DFT results

Task: estimate the r2SCAN+rVV10 result for wurtzite AlN with silicon substituted on 6.25% of cation sites and a compensating cation-vacancy concentration of 2.08% of cation sites ((0001) layer under equibiaxial strain of -2%, one Al44Si3N48 special quasi-random cell, domain-wall-free polarity inversion through the h-BN-like layered structure).
Answer: volume per cation at the transition state 18.22 Å3, axial ratio c/a of the saddle-point configuration 1.508 and calculated electronic band gap (at the transition state) 3.98 eV

Q: What does HSE06 ΔSCF on r2SCAN+rVV10 geometries give for an N atom (bonded to 2 C and Hf; one of 4 alike) of intact adsorbed Hf(NMe2)4 on β-Si3N4 (10-10) facet functionalized with NH2 at 4.5/nm² and NH at 4.5/nm² (at a coverage of 0.76/nm²) (remark: its lab check passed, but had no case like this)?
A: The EB(N 1s) (adsorbate-free surface E_vac = 0, calibrated to one experimental line) is 400.86 eV and the N 1s chemical shift referenced to the substrate's own N 1s line is -0.54 eV.

Task: estimate the DFT-r2SCAN result for an O atom (bonded to 1 In, 1 Ga and 1 Zn; 3.66 Å from the defect) at an O vacancy with one H 2.4 Å away (charge -1; as H on metal; the missing O was bonded to 2 Ga and 1 Zn; the metals nearest to the vacant site are Zn at 1.4 Å, Ga at 1.4 Å, Ga at 2.0 Å, Zn at 3.4 Å and Zn at 3.7 Å) in non-crystalline InGaZnO4 formed by cooling at 3 kelvin per picosecond (remark: not checked against measurements; a learned potential made the glass; it may ionize in a larger cell; metals trap two of the electrons, and in HSE06 such forms are almost never as stable as charge +1; without the cell's charged background, about 0.2 eV higher per unit of positive charge; with the core hole its sign may differ).
Answer: initial-state oxygen 1s core-electron binding energy minus its mean value in the film without defects -0.43 eV and O 1s binding energy shift without final-state effects, relative to the same atom in the absence of the defect -0.15 eV

Task: estimate the r2SCAN on r2SCAN+rVV10 geometries result for a C atom (bonded to F and 2 C; one of 2 alike) of intact adsorbed hexafluorobutadiene on clean Si0.5Ge0.5(100)-p(2×2) with buckled dimers (at a coverage of 0.82/nm²) (remark: one random arrangement of the alloy; less sure, as electrons probably drifted into a level that the hole pulls down).
Answer: Bader atomic charge q(C) in the core-hole final state, hole charge counted -0.45 e and Bader electrons gained by the adsorbate upon core-hole creation (overestimates the charge transfer) 0.35

Task: estimate the r2SCAN on r2SCAN+rVV10 geometries result for one H2O molecule in amorphous GeSe network (most stable location in one simulation box, center-to-nearest-atom distance in undisturbed glass: 2.63 Å, shortest contact: H···Se 2.17 Å) (remark: not checked against measurements; a learned potential made the glass).
Answer: ΔE_sol (free gas → dissolved state, negative if exothermic) -0.28 eV

Task: estimate the DFT-HSE06 result for a missing Ga atom near the Al2O3/Ga-terminated GaAs(001) interface (distance into GaAs from interface 1 of 3.2 Å, interface 1 being the upper (001) face of GaAs with cation termination, against Al2O3, neighbours 4 As) (remark: one site in one model; includes a wider rearrangement of the stack; the defect moves or rebonds away from this site; not converged with the cell's size; this method missed its lab check).
Answer: ε(+3/+1) − E_VBM, GaAs 0.23 eV, depth of the (+3/+1) level below the GaAs conduction band minimum 1.02 eV, thermodynamic charge-state transition energy (+3/+1) measured from the valence band top of amorphous Al2O3 2.98 eV, trap level (+3/+1) below EC of a-Al2O3 2.46 eV, ε(+1/-3) − E_VBM, GaAs 1.00 eV and depth of the (+1/-3) level below the GaAs conduction band minimum 0.25 eV

Q: What does DFT-r2SCAN give for the Si–vacancy complex (Si_{Al}–V_{Al}) in AlAs (charge -2, atom: Si with 4 As at 2.33 to 2.42 Å, part of the defect) (remark: leaves out electrons in basins with no nucleus)?
A: The ground-state q_Bader(Si) is 1.16 e.

Q: What does harmonic transition-state theory on rev-vdW-DF2 give for the dissociation of adsorbed CoH(PF3)4 into adsorbed CoH(PF3)3 and PF3 on Si-terminated CoSi2(111) with 5.4 preadsorbed Cl atoms per nm² (simulation cell of 1.49 nm² in the surface plane) (remark: this method missed its lab check on clean surfaces' barriers; the barrier may be too high, as the path starts above the reactants' lowest state; only an estimate, as no saddle converged; may be too fast, as any rise to the separated fragments isn't counted)?
A: The log10(kf/s⁻¹) at 200 °C is -8.4, the log10(kf/s⁻¹) at 300 °C is -4.7, the log10(kf/s⁻¹) at 400 °C is -2.0 and the log10 of the reactive uptake coefficient at 300 °C, excluding site blocking by the layer is -16.2.

Task: estimate the harmonic transition-state theory on optB88-vdW//rev-vdW-DF2 result for the dissociation of adsorbed AlH(CH3)2 into adsorbed AlH(CH3) and CH3 on the Al-terminated Ni2Al3(10-11) surface (remark: the same calculation in rev-vdW-DF2 missed its lab check on barriers).
Answer: log10(kf/s⁻¹) at 200 °C 9.1, log10(kf/s⁻¹) at 300 °C 9.6, log10(kf/s⁻¹) at 400 °C 10.0, 300 °C reverse rate constant per site at unit coverages, log10(k/s⁻¹) 5.6 and log10 of the reaction probability per gas-surface collision at 300 °C 0.0

Task: estimate the DFT-r2SCAN result for interstitial Au diffusion in V2N (space group P-31m, trigonal) (remark: not checked against measurements).
Answer: migration barrier within the (001) plane 2.50 eV, migration energy for three-dimensional diffusion 3.25 eV and dissolution energy of Au at the rate-limiting saddle point (reference: bulk gold) 8.61 eV

Q: What does HSE06//r2SCAN+rVV10 give for the removal of one surface atom as SiF(g) on initially bare 4H-SiC(11-20) after adsorption of 1.9 F per nm² (lateral cell area of 1.07 nm²) (remark: not checked against measurements; an upper bound)?
A: The E_rem, lowest value among the sites found, any ligands sourced from the surface is 5.81 eV.

Task: estimate the DFT-PBEsol result for Mg,W-codoped polar orthorhombic ZrO2 (Pca2₁) with 6.25% Mg and 6.25% W on the cation sites (σ = 0, single SQS configuration, Zr28Mg2W2O64) (remark: not checked against measurements).
Answer: K_VRH 189 GPa and Hill average of the shear modulus, μH 95 GPa